Calculated properties

| formula | space group | case | functional | remark | result | measured |
|---|---|---|---|---|---|---|
| Cd2 Hg1 S5 Zn2 | Cm, monoclinic | Te dopant on a S site (TeS) (site 2 of 5), 1/15 substitution | DFT-PBE | - | substitution energy E_sub 0.5 eV | - |
| C4 Ta5 Ti3 | P3m1, trigonal | Zr dopant on a Ti site (ZrTi) (site 3 of 3), dopant: Zr, 16.7% | DFT-PBEsol | - | mean density of states in a window of roughly ±0.4 eV centred on EF 0.624 states/eV per atom | - |
| hexagonal GeO2(0001) surface | - | d_slab = 7.6 Å | PBE+D3 | - | computed Eg 2.7 eV | bulk GeO2 (hexagonal, quartz type, P3121): band gap 6.6 eV |
| O8 Ti3 Zr1 | C222, orthorhombic | Hf dopant on a Ti site (HfTi) (site 1 of 2), 1/9 substitution | optB88-vdW | doubtful: it includes the strain energy of another functional's geometry | substitution energy E_sub -1.5 eV | - |
| CdMgSn2O6 | R3 | - | DFT-r2SCAN | - | computed Eg 2.2 eV | - |
| Al4B4N4SbAs3 | P-6m2 | - | PET-MAD-S 1.6+D3(BJ) (machine-learned potential) | - | enthalpy of formation -0.2 eV per atom | - |
| Mo1 N2 Nb1 | P3m1, trigonal | - | DFT-PBE | - | lattice constant a 2.901 Å; length of lattice vector c 11.52 Å; theoretical density 8.576 g/cm3; average nearest-neighbor distance 2.186 Å; smallest interatomic separation 2.152 Å | - |
| Br2 Cl1 H2 K1 O1 | Pc, monoclinic | - | HSE06@PBE | - | computed Eg 3.5 eV | - |